DFT results

Compound, Space group, Case, Theory, Remark, Result, experimental value
Hf5Ge3, P63/mcm, "In substituting for Ge, 1 in 12", PBEsol, -, substitutional energy 1.72 eV, -
MoMnIrSi, F-43m, -, SevenNet-l3i5 (machine-learned potential), -, longitudinal sound speed in the polycrystalline material 5.100 km/s; vt (polycrystal) 2.279 km/s; Debye temperature derived from elastic moduli 322.6 K, -
Hf3Zr2S4Se6, Cm, -, r²SCAN+D3(BJ), -, "theoretical direct gap Eg,dir 0.911 eV", -
Ti4TaN4(100), I4/m, 10.0-Å-thick slab, r²SCAN, -, electron work function 2.89 eV, -
MgBeZn2Te4(11-20), P3m1, 10.6-Å-thick slab, PBEsol, -, surface energy 0.27 J/m², -
Sc2TiO5, Cmc2_1, "manganese substitutional on scandium (Mn_Sc) (site 1 of 2), 1 of 12 replaced", r²SCAN, -, net magnetic moment of the simulation cell (spin only) 4 μ_B; largest atomic spin magnetic moment 3.414 μ_B, -
CsRbMgSn, Amm2, "neutral Mg vacancy, 32-atom cell, from the pure elements", LDA, doubtful: it includes the strain energy of another functional's geometry, defect formation energy 1.58 eV, -
MgSO4 (magnesium sulfate), I-4, -, HSE06, -, lattice parameter a 5.267 Å; lattice constant c 7.653 Å; calculated density 1.883 g cm⁻³; mean distance to the closest neighbouring atom 1.536 Å; shortest nearest-neighbor distance 1.458 Å, MgSO4 (phase not stated): density = 2.96 g/cm³
Ga2AlN2As, Pm, "neutral arsenic interstitial (As_i), relative to the pure elements, supercell of 24 atoms", r²SCAN, -, defect formation energy 5.25 eV, -
Ca6ZnAl, I4/mmm, -, WC, -, average DOS within approximately ±0.2 eV of the Fermi level 0.797 states/eV per atom, -
Cs4CdZnPb2, C2/m, "neutral Cd vacancy, 32-atom cell", HISS, doubtful, theoretical largest energy gap near the Fermi level 0.278 eV; theoretical gap between the highest occupied and lowest unoccupied levels 0.278 eV, -
IrRh5Pt2Al8, Fmmm, -, PET-OMat-S (machine-learned potential), -, E_form -1.02 eV/atom, -
V2Se, P4/nmm, "two-dimensional (2D) nanosheet, 2-layer", HSE06+D3(BJ), -, electron work function 4.04 eV, -
CuAl5, P-6m2, "neutral aluminum vacancy defect (Vac_Al) (site 3 of 3), 24-atom supercell", GAM, -, average DOS within approximately ±0.4 eV of the Fermi level 0.384 states/eV per atom, -
Mn3Ga(10-10), P6_3/mmc, 13.2-Å-thick slab, HSE06, not the ground state; doubtful: it includes the strain energy of another functional's geometry, surface energy 0.62 J/m², -
Hf2MnIn(110), P4/mmm, 4.4-Å-thick slab, v2-sregTM, -, electron work function 4.26 eV, -
Ti5NiGa4(101), P4/mmm, 11.0-Å-thick slab, r²SCAN, -, mean distance to the closest neighbouring atom 2.662 Å; vertical distance between the film's topmost and bottommost nuclei 10.38 Å; shortest nearest-neighbor distance 2.495 Å, -
Ag2Sb2Se5S, Cm, -, r²SCAN, -, average distance from Se to its 3 nearest neighbors 2.669 Å; average distance from S to its 3 nearest neighbors 2.650 Å, -
FeNiB, Pnma, "gallium substitutional on boron (Ga_B), doped with 12.5% gallium", PBEsol, -, average DOS within approximately ±0.4 eV of the Fermi level 0.649 states/eV per atom; spin polarization near EF -42.40 %; net magnetic moment of the simulation cell (spin only) 18.96 μ_B; largest atomic spin magnetic moment 2.315 μ_B, -
V5Ga3(100), I-4m2, 5.5-Å-thick slab, r²SCAN, -, mean distance to the closest neighbouring atom 2.553 Å; vertical distance between the film's topmost and bottommost nuclei 3.953 Å; shortest nearest-neighbor distance 2.445 Å, -
cubic perovskite strontium ferrate(IV), Pm-3m, "cadmium substitutional on iron (Cd_Fe), 1 of 7 replaced", HSE06, -, average DOS within approximately ±0.4 eV of the Fermi level 0.070 states/eV per atom; spin polarization near EF 99.10 %; net magnetic moment of the simulation cell (spin only) 22 μ_B; largest atomic spin magnetic moment 3.322 μ_B, -
Sc2Co2Si, C2/c, -, HSE06, -, average DOS within approximately ±0.2 eV of the Fermi level 0.578 states/eV per atom, -
Zn4S3Te, P-4m2, "neutral tellurium on the sulfur site (Te_S) (site 2 of 2), relative to the pure elements, supercell of 32 atoms", HSE06, doubtful: it includes the strain energy of another functional's geometry, defect formation energy 1.33 eV, -
Zr6ZnN, P-1, "bismuth substitutional on zirconium (Bi_Zr) (13-fold site), 1 of 18 replaced", HISS, -, average DOS within approximately ±0.4 eV of the Fermi level 0.496 states/eV per atom, -
MnRh3Ga2, P-3m1, -, PBEsol, -, lattice parameter a 4.226 Å; lattice constant c 5.188 Å, -
PtSbTe(001), P2_13, 13.1-Å-thick slab, r²SCAN+SOC, -, theoretical energy gap 0.00 eV, -
Ba2ThCu2Se5, C2/m, "(010) surface, 4.2 Å film", HSE06, -, "theoretical direct gap Eg,dir 2.688 eV", -
RhAuIn4, P4/mmm, -, BEEF-vdW, -, average DOS within approximately ±0.2 eV of the Fermi level 0.459 states/eV per atom, -
TaNb2Rh3, P4/mmm, "neutral tantalum vacancy defect (Vac_Ta), 24-atom supercell", SCAN+rVV10, -, average DOS within approximately ±0.4 eV of the Fermi level 0.722 states/eV per atom, -
VNbO4, Pmma, -, HISS, -, largest atomic spin magnetic moment 1.524 μ_B, -
Hf3Zr6N(110), Cmc2_1, 8.3-Å-thick slab, r²SCAN, -, mean distance to the closest neighbouring atom 2.477 Å; vertical distance between the film's topmost and bottommost nuclei 6.406 Å; shortest nearest-neighbor distance 2.151 Å, -
InSn3(0001), P6_3/mmc, 8.2-Å-thick slab, optPBE-vdW, -, electron work function 3.89 eV, -